Calculations on 2H-CuInO2 [P63/mmc] with DFT (r2SCAN) yield a theoretical density of 6.39 g/cm3, a signed distance to the hull of all other phases (positive above) of 18 meV per atom and an atomization energy per atom of 4.32 eV/atom. Calculations on TiNbC [R3m] with DFT (r2SCAN) yield a formation enthalpy of -0.62 eV/atom. With linear response in PBEsol, we obtain for LaRh2P2 [P4/nmm] an EPC constant λ of 0.58. Calculations on BaTeO3 (barium tellurite) [R3m] with hybrid DFT (HSE06) yield a magnetic moment per atom of 0.00 μ_B/atom. Calculations on epsilon-tantalum nitride [P-62m] with DFT (r2SCAN) yield a lowest plasma energy E_p over electric-field directions of 3.21 eV, a solar absorptivity of a planar surface of 54 %, a −ε′/ε″ (633 nm) of 0.00, a R at 633 nm of 43 % and a daylight transmittance at a film thickness of 10 nm of 31 %. Calculations on cubic perovskite strontium lithium hydride with DFT (r2SCAN) yield a pressure coefficient of the highest zone-center phonon frequency of 21.01 cm⁻¹ per GPa, a mode Grüneisen parameter of the highest-frequency zone-center phonon of 0.85, a lowest Grüneisen coefficient of Brillouin-zone-centre vibrations with frequencies exceeding 50 cm⁻¹ of 0.85 and a bulk modulus under hydrostatic pressure of 44 GPa. Calculations on Mg2SnAs2 [P-3m1] with hybrid DFT (HSE06) yield a calculated direct gap E_g^dir of 0.37 eV, a theoretical density of 4.44 g/cm3 and a signed distance to the hull of all other phases (positive above) of 100 meV per atom. With hybrid DFT (HSE06), we obtain for TiGeO4 [P2/c] a calculated direct gap E_g^dir of 4.25 eV. Calculations on PbBiO2Br [I4mm] with DFT (r2SCAN) yield a volume of 20.7 A^3/atom. Calculations on HgIn [P-3m1] with r²SCAN+rVV10 yield a theoretical density of 10.36 g/cm3, an atomization energy per atom of 1.69 eV/atom and a density of states at the Fermi level of 0.39 per eV per atom. Calculations on LuMgIn [P-62m] with DFT (r2SCAN) yield a formation enthalpy of -0.42 eV/atom. With r²SCAN+rVV10 with independent particles and r²SCAN+rVV10's gap, where absorption reaches 1 per μm, we obtain for RbLiPb2Te3 [R3m] (gap: own, wavelength: 589, thickness: 500) (remark: by direct transitions alone, 0.06 eV above the indirect gap) an absorption onset (α = 1 μm⁻¹) of 1.79 eV.